Formula  Symmetry  System  Theory  Remark  Result
uncovered (110) surface of GeO2 with the rutile structure  -  ordered monolayer of the amine C8H19N (R-NH2 → RNH2*, R = octyl)  BEEF-vdW on rev-vdW-DF2 geometries  this kind of calculation missed its lab check; sensitive to the slab's thickness; at one density or more, not every molecule is bonded to the surface  SAM packing density with the lowest energy per adsorbate (2.8 vs 3.74 vs 4.2) 2.80 molecules/nm²
aqueous reaction SiF3-NHSi(NH2)3 + OH⁻ (Si–N scission, SiN_x cluster model)  -  microsolvated by 3 extra waters, 1 mol/L etchant, associative route, not the most favorable path found  LC-ωPBE-D3(BJ)/SMD//B3LYP-D4  this method missed its lab check; ωB97M-V's Si-N barriers are far below those from measured etch rates  Gibbs free energy of activation ΔG‡ at 25 °C for the greatest climb from the reactants or any previously reached minimum 61.3 kJ/mol
non-crystalline InGaZnO4  -  O atom (of a hydroxyl; neighbours In at 2.21 Å (which has 6 O), In at 2.22 Å (6 O), Ga at 2.23 Å (5 O); H at 0.965 Å; 0.96 Å from the defect) at interstitial H (charge +1; as a hydroxyl; nearest metals Ga at 2.6 Å, In at 2.7 Å, In at 2.7 Å, Ga at 3.0 Å and Zn at 3.4 Å)  LAK on r2SCAN geometries  such values missed their lab check; a learned potential made the glass; includes a lasting rearrangement of the glass  nuclear quadrupole coupling constant C_Q of ¹⁷O -6.98 MHz; EFG asymmetry parameter η 0.27
clean platinum (111) surface  -  ordered monolayer of the sulfonic acid C4H10O3S (R-SO3H → RSO3* + ½ H2, R = butyl)  r2SCAN+rVV10 on rev-vdW-DF2 geometries  not checked against measurements; a small difference, which magnifies errors; at one density or more, includes a rearrangement of the surface  reaction energy ΔEr per molecule inserted into the monolayer (from 3.75 to 4.28 molecules/nm², negative if downhill) -2.0 eV; reaction energy ΔEr per molecule inserted into the monolayer (from 4.28 to 5.00 molecules/nm², negative if downhill) -0.4 eV
the gas-phase dissociative ionization e⁻ + In(OH)(Me-amd)2 → In(OH)(Me-amd) + Me-amd⁺ (rearranged) + 2 e⁻  -  Me-amd: N,N'-dimethylacetamidinato  B2GP-PLYP-D3(BJ)//ωB97X-D3(BJ)  not checked against measurements  thermochemical threshold Eth(0 K) 11.53 eV
Ru  #194  (0001) cleavage through a layer of substitutional Nb on Ru sites, 3.95 Nb atoms/nm² (1 per 4 primitive surface cells), charge-neutral supercell, cleaved between atomic layers 2.13 Å apart  r2SCAN+rVV10 on r2SCAN geometries  the same calculation in r2SCAN missed its lab check  change in relaxed cleavage energy per niobium atom (energy of segregation from the crystal to the cleaved surface, negative means embrittlement) -0.22 eV; relative change in relaxed cleavage energy compared with the pristine crystal -2.1 %
O vacancy close to the GaN(0001)/Al2SiO5 interface  -  4.0 Å into the amorphous Al2SiO5 from interface 1, the Ga face, (0001), of GaN against Al2SiO5, at a site bonded to 2 Al + 1 Si, Fermi level at the VBM of GaN, against O2 molecules  HSE06  one site in one model; a nearby site is lower; a lower state of another sort isn't counted; includes a wider rearrangement of the stack; not checked against measurements  E^f (q = +1) 3.87 eV
rhombohedral FOY  #166  Pt at the Y position (PtY)  G0W0 from r2SCAN + r2SCAN relaxation energies  spin-orbit coupling matters here, and is left out; less sure for a partly filled d or f shell; the carriers may be the host's own; a charge may not be stable; the host's gap may be too narrow; not converged with the cell's size; not checked against measurements  charge-state transition level (3+/2+) referenced to the VBM 0.66 eV
CH3CH(CH3)OH* dissociation to CH3CH(CH3)O* + H* on F/Mo(110) with 10.7 F atoms/nm²  -  supercell area of 1.12 nm²  harmonic transition-state theory on rev-vdW-DF2  this method missed its lab check on clean surfaces' barriers; the layer has a lower arrangement that the search missed; the barrier may be too high, as the path starts above the reactants' lowest state; may be too fast, as any rise to the separated fragments isn't counted  log10(kf/s⁻¹) at 200 °C 6.0; log10(kf/s⁻¹) at 300 °C 7.2; log10(kf/s⁻¹) at 400 °C 8.1
amorphous indium-gallium oxide (1:1 In:Ga)  -  O atom (bonded to 1 In and 2 Ga; 3.29 Å from the defect) at an O vacancy (charge 0; the missing O was bonded to 1 In and 2 Ga; nearest metals In at 1.5 Å, Ga at 1.8 Å, Ga at 2.5 Å, Ga at 3.0 Å and Ga at 3.6 Å)  HSE06 on r2SCAN geometries  such values missed their lab check; a learned potential made the glass  nuclear quadrupole coupling constant C_Q of ¹⁷O 6.38 MHz
Mo(110)/a-Al2O3/Mo(110) stack with 6.2 extra O atoms per nm²  -  O atom (bonded to 4 Al at 1.79 to 2.27 Å; 3.5 Å from the defect's centre; 3.5 Å into the amorphous Al2O3 from the electrode's outer plane) at N on O's site (1.0 Å outside the electrode's outer plane) in a stack  PBEsol ΔSCF on r2SCAN geometries  atoms' shifts narrowly missed their lab check; one small model of the interface; the stack has a lower, rebuilt form; includes a wider rearrangement of the stack; atoms move off their sites; the oxide's binding energies are probably too high  O 1s BE (vs. EF, calibrated to one measured line) 532.03 eV
aqueous cleavage of the Si-Si bond of SiH-Si at a corner of a ten-atom cage cut from silicon and capped with H, as on a (111) face (a cluster model of silicon) by acid hydrolysis with H3O⁺  -  +3 explicit H2O, [etchant] = 1 mol/L, alternative to the lowest-barrier path, dissociative  PBE0-D3(BJ)/SMD//B3LYP-D4  this method missed its lab check; rough, as a constrained structure stands in for a saddle; probably too high, as the hydronium must stay beside the bond  Gibbs free energy of activation ΔG‡ at 25 °C for the greatest climb from the reactants or any previously reached minimum 209.8 kJ/mol
reaction HfCpCl3* + SiH3* → HfCpCl2* + SiH3Cl* on Si-terminated HfSi(210) (axes b < c < a)  -  -  RPBE//rev-vdW-DF2  -  activation energy relative to the separately adsorbed reactants 0.92 eV
bare, unpassivated (100) TiN  -  I atom (bonded to Ti of the surface; one of 4 alike) of intact adsorbed SiI4, coverage 0.86 × 10¹⁴ cm⁻²  PBEsol ΔSCF on r2SCAN+rVV10 geometries  not checked against measurements; partly dissociated, with a bond stretched by over 18%; at best metastable, as a reacted form is lower  ΔBE(I 3d5/2) vs. I bonded to Si in SiI4(g) (adsorbate-free surface work function Φ added) -4.47 eV
beta-Ga2O3  #12  Ag at the Ga position (AgGa), charge 0, spin 1, on the Ga site with 6 O at a mean 2.00 Å, about Cs symmetry, nucleus: O with 2 Ga at 1.83 to 1.93 Å and 1 Ag at 2.11 Å, 2.11 Å from the atom with the most spin, mean of 2 alike  r2SCAN on HSE06 geometries  -  ¹⁷O quadrupolar coupling constant CQ 5.83 MHz; integrated spin magnetization in the atom's Voronoi volume 0.224 electrons
h-BN  -  N–Mg complex (NB–MgB), at the measured lattice, charge +2, spin 1/2, about C1 symmetry, nucleus: N with 2 B at 1.39 to 1.42 Å and 1 Mg at 1.94 Å, 2.66 Å from the atom with the most spin  r2SCAN on HSE06 geometries  -  e²Qq/h (¹⁴N) -1.73 MHz; integrated spin magnetization in the atom's Voronoi volume 0.185 electrons